First-principles data

An O atom (bonded to 3 In; 2.66 Å from the defect) at an O vacancy (charge 0; the missing O was bonded to 1 In, 1 Ga and 1 Zn; nearest metals Ga at 1.5 Å, In at 1.7 Å, Zn at 2.3 Å, In at 3.2 Å and Zn at 3.4 Å) in amorphous In-Ga-Zn oxide (In:Ga:Zn = 4:2:3) was studied in LAK on r²SCAN geometries (remark: such values missed their lab check; a learned potential made the glass), where its C_Q (e²qQ/h) of ¹⁷O equals 4.28 MHz. Within r2SCAN meta-GGA, an O atom (bonded to 3 Ga; 2.64 Å from the defect) at an O vacancy holding one H (charge +1; as H on metal; the missing O was bonded to 3 Ga; nearest metals Ga at 1.9 Å, Ga at 2.1 Å, Ga at 2.3 Å, In at 3.0 Å and Ga at 3.4 Å) in a-InGaO (In:Ga = 1:5) (remark: such values missed their lab check; a learned potential made the glass) is found to have a C_Q (e²qQ/h) of ¹⁷O of 6.12 MHz and an asymmetry ηQ of the quadrupole coupling tensor of 0.30. An O atom (bonded to 2 Ga and 1 Zn at 1.79 to 1.94 Å) in amorphous In-Ga-Zn-O (In:Ga:Zn = 1:1:2) (pristine, quenched model 6) was studied in r²SCAN with semicore states (remark: such values missed their lab check; a learned potential made the glass), where its C_Q (e²qQ/h) of ¹⁷O equals 5.40 MHz. Within HSE06 on r²SCAN geometries, an O atom (bonded to 2 In and 2 Ga at 1.98 to 2.10 Å) in amorphous In-Ga oxide (In:Ga = 1:1) (defect-free, quenched sample 2) (remark: such values missed their lab check; a learned potential made the glass) is found to have a C_Q (e²qQ/h) of ¹⁷O of -1.80 MHz. Within LAK on r²SCAN geometries, an O atom (bonded to 1 In and 2 Ga at 1.84 to 2.14 Å) in amorphous In-Ga-Zn-O (In:Ga:Zn = 1:2:1) (pristine, quenched model 3) (remark: such values missed their lab check; a learned potential made the glass) is found to have a C_Q (e²qQ/h) of ¹⁷O of 4.33 MHz. An O atom (bonded to 1 In and 2 Ga; 2.89 Å from the defect) at an O vacancy (charge +2; the missing O was bonded to 2 In and 1 Ga; nearest metals In at 2.3 Å, Ga at 2.9 Å, In at 3.0 Å, Ga at 3.7 Å and Ga at 3.8 Å) in InGaZnO4 in the amorphous state was studied in LAK on r²SCAN geometries (remark: such values missed their lab check; a learned potential made the glass), where its C_Q (e²qQ/h) of ¹⁷O equals 4.33 MHz. An O atom (bonded to 2 In and 1 Zn; 2.61 Å from the defect) at interstitial H (charge +1; as a hydroxyl; nearest metals In at 2.5 Å, In at 2.7 Å, In at 2.7 Å, Zn at 2.8 Å and Zn at 3.0 Å) in amorphous In-Ga-Zn-O (In:Ga:Zn = 5:1:6) was studied in r2SCAN meta-GGA (remark: such values missed their lab check; a learned potential made the glass), where its C_Q (e²qQ/h) of ¹⁷O equals 4.27 MHz and its asymmetry ηQ of the quadrupole coupling tensor equals 0.45. An O atom (bonded to 1 In and 2 Ga; to 2 In and 2 Ga without the defect; 3.82 Å from the defect) at interstitial H (charge -1; as a hydroxyl; nearest metals In at 2.4 Å, In at 2.6 Å, In at 2.7 Å, In at 2.8 Å and Ga at 3.1 Å) in a-InGaO (In:Ga = 2:1) was studied in r2SCAN meta-GGA (remark: such values missed their lab check; a learned potential made the glass; metals trap two of the electrons, and in HSE06 such forms are almost never as stable as charge +1), where its C_Q (e²qQ/h) of ¹⁷O equals 4.91 MHz and its asymmetry ηQ of the quadrupole coupling tensor equals 0.48. An O atom (bonded to 2 In and 1 Zn at 1.97 to 2.21 Å) in a-InZnO (In:Zn = 2:1) (pristine, quenched model 1) was studied in r²SCAN with semicore states (remark: such values missed their lab check; a learned potential made the glass), where its C_Q (e²qQ/h) of ¹⁷O equals -1.99 MHz. An O atom (of a hydroxyl; neighbours In at 2.17 Å (which has 5 O), In at 2.20 Å (6 O), In at 2.31 Å (6 O); H at 0.971 Å; 0.97 Å from the defect) at interstitial H (charge -1; as a hydroxyl; nearest metals In at 2.5 Å, In at 2.6 Å, In at 2.8 Å, In at 2.8 Å and Zn at 3.4 Å) in amorphous In-Ga-Zn-O (In:Ga:Zn = 10:1:1) was studied in LAK on r²SCAN geometries (remark: such values missed their lab check; a learned potential made the glass; it may ionize in a larger cell; metals trap two of the electrons, and in HSE06 such forms are almost never as stable as charge +1), where its C_Q (e²qQ/h) of ¹⁷O equals -6.92 MHz and its asymmetry ηQ of the quadrupole coupling tensor equals 0.17. An O atom (of a hydroxyl; neighbours Ga at 1.88 Å (which has 5 O), Ga at 2.08 Å (6 O); H at 0.968 Å; 0.97 Å from the defect) at interstitial H (charge -1; as a hydroxyl; nearest metals Ga at 2.4 Å, Ga at 2.4 Å, Ga at 2.8 Å, Ga at 3.2 Å and Ga at 3.4 Å) in Ga2O3 in the amorphous state was studied in HSE06 on r²SCAN geometries (remark: such values missed their lab check; a learned potential made the glass; metals trap two of the electrons, and in HSE06 such forms are almost never as stable as charge +1; includes a lasting rearrangement of the glass; the sign means little, as η is near 1), where its C_Q (e²qQ/h) of ¹⁷O equals 6.82 MHz and its asymmetry ηQ of the quadrupole coupling tensor equals 0.94. An O atom (neighbours Ga at 1.91 Å (which has 5 O), In at 2.08 Å (4 O), In at 2.25 Å (6 O), In at 2.43 Å (5 O); 3.39 Å from the defect) at an O vacancy holding one H (charge +1; as H on metal; the missing O was bonded to 3 In and 1 Zn; nearest metals In at 1.9 Å, In at 2.2 Å, In at 2.3 Å, Ga at 3.5 Å and Zn at 3.5 Å) in amorphous In-Ga-Zn-O (In:Ga:Zn = 2:1:1) was studied in LAK on r²SCAN geometries (remark: such values missed their lab check; a learned potential made the glass; includes a lasting rearrangement of the glass), where its C_Q (e²qQ/h) of ¹⁷O equals -2.40 MHz and its asymmetry ηQ of the quadrupole coupling tensor equals 0.37. An O atom (bonded to 4 In; 3.57 Å from the defect) at interstitial H (charge -1; as H on metal; nearest metals In at 1.8 Å, In at 2.0 Å, In at 2.5 Å, In at 3.3 Å and In at 3.7 Å) in In2O3 in the amorphous state was studied in r2SCAN meta-GGA (remark: such values missed their lab check; a learned potential made the glass; usually not the lowest form at this charge), where its C_Q (e²qQ/h) of ¹⁷O equals -3.14 MHz and its asymmetry ηQ of the quadrupole coupling tensor equals 0.85. Within r2SCAN meta-GGA, an O atom (bonded to 2 In and 2 Zn; 2.78 Å from the defect) at an O vacancy holding one H (charge -1; as H on metal; the missing O was bonded to 2 In and 2 Zn; nearest metals In at 1.3 Å, In at 1.7 Å, In at 2.8 Å, Zn at 3.8 Å and Ga at 3.8 Å) in amorphous In-Ga-Zn-O (In:Ga:Zn = 3:1:2) (remark: such values missed their lab check; a learned potential made the glass; metals trap two of the electrons, and in HSE06 such forms are almost never as stable as charge +1) is found to have a C_Q (e²qQ/h) of ¹⁷O of 0.78 MHz and an asymmetry ηQ of the quadrupole coupling tensor of 0.79. Within r2SCAN meta-GGA, an O atom (neighbours Zn at 1.89 Å (which has 5 O), Ga at 1.92 Å (4 O), Zn at 1.97 Å (4 O), In at 2.45 Å (6 O); 3.93 Å from the defect) at an O vacancy (charge +2; the missing O was bonded to 2 In, 1 Ga and 1 Zn; nearest metals In at 2.2 Å, Ga at 2.3 Å, In at 2.3 Å, Zn at 2.9 Å and Zn at 3.4 Å) in amorphous In-Ga-Zn oxide (In:Ga:Zn = 2:1:3) (remark: such values missed their lab check; a learned potential made the glass; includes a lasting rearrangement of the glass) is found to have a C_Q (e²qQ/h) of ¹⁷O of -1.77 MHz and an asymmetry ηQ of the quadrupole coupling tensor of 0.58. Within LAK on r²SCAN geometries, an O atom (bonded to 3 In and 2 Zn; 3.48 Å from the defect) at interstitial H (charge +1; as a hydroxyl; nearest metals Zn at 2.4 Å, Zn at 2.5 Å, Zn at 2.5 Å, Zn at 2.5 Å and In at 2.6 Å) in amorphous In-Zn oxide (In:Zn = 1:3) (remark: such values missed their lab check; a learned potential made the glass; the sign means little, as η is near 1) is found to have a C_Q (e²qQ/h) of ¹⁷O of -1.34 MHz. Within HSE06 on r²SCAN geometries, an O atom (bonded to 3 In and 1 Ga; 3.34 Å from the defect) at interstitial H (charge +1; as a hydroxyl; nearest metals In at 2.4 Å, In at 2.8 Å, Zn at 2.8 Å, In at 2.8 Å and In at 2.9 Å) in amorphous In-Ga-Zn-O (In:Ga:Zn = 3:1:1) (remark: such values missed their lab check; a learned potential made the glass) is found to have a C_Q (e²qQ/h) of ¹⁷O of -2.20 MHz. An O atom (bonded to 1 In, 1 Ga and 2 Zn; 2.88 Å from the defect) at an O vacancy (charge 0; the missing O was bonded to 2 In, 1 Ga and 1 Zn; nearest metals Zn at 1.8 Å, In at 1.8 Å, Ga at 2.3 Å, In at 2.6 Å and Zn at 3.3 Å) in amorphous In-Ga-Zn-O (In:Ga:Zn = 1:3:6) was studied in r2SCAN meta-GGA (remark: such values missed their lab check; a learned potential made the glass; it may ionize in a larger cell), where its C_Q (e²qQ/h) of ¹⁷O equals -2.65 MHz and its asymmetry ηQ of the quadrupole coupling tensor equals 0.77. An O atom (bonded to 4 Zn; 3.89 Å from the defect) at an O vacancy holding one H (charge -1; as H on metal; the missing O was bonded to 4 Zn; nearest metals Zn at 1.8 Å, Zn at 1.8 Å, Zn at 2.2 Å, Zn at 2.7 Å and Zn at 3.3 Å) in amorphous Ga-Zn oxide (Ga:Zn = 1:5) was studied in r2SCAN meta-GGA (remark: such values missed their lab check; a learned potential made the glass; metals trap two of the electrons, and in HSE06 such forms are almost never as stable as charge +1), where its C_Q (e²qQ/h) of ¹⁷O equals -2.87 MHz and its asymmetry ηQ of the quadrupole coupling tensor equals 0.72. Within HSE06 on r²SCAN geometries, an O atom (bonded to 3 In; to 4 In without the defect; 2.39 Å from the defect) at an O vacancy holding one H (charge +1; as H on metal; the missing O was bonded to 3 In and 1 Zn; nearest metals In at 1.9 Å, In at 2.5 Å, In at 2.5 Å, Zn at 2.6 Å and In at 3.3 Å) in amorphous In-Ga-Zn oxide (In:Ga:Zn = 5:1:3) (remark: such values missed their lab check; a learned potential made the glass; includes a lasting rearrangement of the glass) is found to have a C_Q (e²qQ/h) of ¹⁷O of 4.60 MHz. Within LAK on r²SCAN geometries, an O atom (bonded to 3 In and 1 Ga; 2.83 Å from the defect) at interstitial H (charge -1; as H on metal; nearest metals Ga at 1.5 Å, Ga at 3.0 Å, In at 3.0 Å, Ga at 3.1 Å and Ga at 3.2 Å) in a-InGaO (In:Ga = 3:1) (remark: such values missed their lab check; a learned potential made the glass; usually not the lowest form at this charge) is found to have a C_Q (e²qQ/h) of ¹⁷O of -1.38 MHz. Within r2SCAN meta-GGA, an O atom (bonded to 1 In, 1 Ga and 1 Zn at 1.86 to 2.06 Å) in amorphous In-Ga-Zn oxide (In:Ga:Zn = 1:1:4) (defect-free, quenched sample 1) (remark: such values missed their lab check; a learned potential made the glass) is found to have a C_Q (e²qQ/h) of ¹⁷O of 5.38 MHz and an asymmetry ηQ of the quadrupole coupling tensor of 0.20. An O atom (bonded to 1 In and 3 Zn; 2.83 Å from the defect) at interstitial H (charge +1; as a hydroxyl; nearest metals Zn at 2.4 Å, Zn at 2.4 Å, Zn at 2.4 Å, Zn at 2.5 Å and Zn at 2.5 Å) in amorphous In-Zn oxide (In:Zn = 1:5) was studied in r2SCAN meta-GGA (remark: such values missed their lab check; a learned potential made the glass; the sign means little, as η is near 1), where its C_Q (e²qQ/h) of ¹⁷O equals 2.25 MHz and its asymmetry ηQ of the quadrupole coupling tensor equals 0.93. Within r2SCAN meta-GGA, an O atom (bonded to 3 In and 1 Zn; to 2 In and 1 Zn without the defect; 2.61 Å from the defect) at interstitial H (charge -1; as H on metal; nearest metals In at 1.8 Å, Zn at 1.8 Å, In at 3.0 Å, Zn at 3.1 Å and Zn at 3.2 Å) in amorphous In-Ga-Zn-O (In:Ga:Zn = 2:1:2) (remark: such values missed their lab check; a learned potential made the glass; usually not the lowest form at this charge; the sign means little, as η is near 1) is found to have a C_Q (e²qQ/h) of ¹⁷O of 2.42 MHz and an asymmetry ηQ of the quadrupole coupling tensor of 0.91.